We ran r2SCAN meta-GGA on MgInGaO4 (#160) and found that its nearest neighbours (Ga–O) is 1.92 Å, its nearest neighbours (Mg–O) is 1.98 Å and its nearest neighbours (In–O) is 2.19 Å. When SrIr2B2 (Fddd) is calculated with r2SCAN meta-GGA, the interband ε2 (3 eV) is 16 and the interband ε2 (5 eV) is 6.1. When Hf2MoAl3 (R-3m) is calculated with r2SCAN meta-GGA, the colour CIELAB (L*) is 76, the colour CIELAB (a*) is 4, the colour CIELAB (b*) is 1 and the colour CIELAB (C*) is 4. When La3Ni2In3 (#12) is calculated with r2SCAN meta-GGA, the absorption of a small sphere in water (400 to 700 nm) is 17 μm²/μm³ and the absorption of a small sphere in water (700 to 1350 nm) is 5.4 μm²/μm³. When Ba2InF7 (#14) is calculated with r2SCAN meta-GGA, the electrons per atom (filled shells, F 2p) is 5.7 and the band centre from the valence band top (filled shells, F 2p) is -1.04 eV. We ran r2SCAN meta-GGA on RhCu (#129) and found that its interband ε2 (0.5 eV) is 89, its interband ε2 (0.75 eV) is 109, its interband ε2 (1 eV) is 89, its interband ε2 (1.25 eV) is 53, its interband ε2 (1.5 eV) is 43 and its interband ε2 (2 eV) is 29. We ran r2SCAN meta-GGA on Li3Pb (#225) and found that its nearest neighbours (Li–Li) is 2.89 Å and its nearest neighbours (Li–Pb) is 2.89 Å. When CsLiPaS3 (Cmcm) is calculated with r²SCAN+rVV10, the volume is 27.3 Å³/atom. We ran r2SCAN meta-GGA on TiIr2Be (Fm-3m) and found that its nearest neighbours (Ir–Be) is 2.56 Å and its nearest neighbours (Ti–Ir) is 2.56 Å. We ran r2SCAN meta-GGA on Mg2PtAg (Pmmm) and found that its mean Bader basin volume (Mg) is 5.6 Å³, its mean Bader basin volume (Pt) is 28.9 Å³ and its mean Bader basin volume (Ag) is 27.0 Å³. When RbBiCdTe3 (#11) is calculated with r²SCAN+rVV10, the band centre from the valence band top (filled shells, Cd 4d) is -8.24 eV, the electrons per atom (filled shells, Te 5s) is 1.9, the band centre from the valence band top (filled shells, Te 5s) is -10.13 eV, the electrons per atom (filled shells, Te 5p) is 4.8 and the band centre from the valence band top (filled shells, Te 5p) is -1.51 eV. We ran r2SCAN meta-GGA on CaNiCu2 (#160) and found that its quadrupole coupling size (Ni) is 11.6 MHz and its highest NQR line (Ni) is 5.81 MHz.